Computed values

| Crystal | Space group | Method | Remark | Result |
|---|---|---|---|---|
| tetragonal In4PSb3 | P-4m2, no. 115 | SevenNet-l3i5 (machine-learned potential) | without LO-TO splitting | top optical phonon 295 cm⁻¹ |
| Mn3Co5C2 | P4/mbm | PBE | - | lattice constant a 8.621 Å; lattice constant c 2.740 Å |